Computed values

We ran DFT-PBEsol on the yttrium aluminum silicide Y2AlSi (Amm2) and found that its volume is 22.8 Å³/atom.